Calculated properties

compound, space group, functional, magnetic moment per atom [μ_B/atom]
In₄GeSe₄, Pa3̄, HSE06+D3, 0.00